Calculated properties

Formula, Space group, System, Method, Remark, Result
(100) ZrCu₂Si₂ surface, I4/mmm, 11.2 Å film, HSE, -, electron work function 4.7 eV
Ba2NF, R-3m, "(10-10) surface, 3.4 Å film", LDA, doubtful: it includes the strain energy of another functional's geometry, surface formation energy 1.0 J m⁻²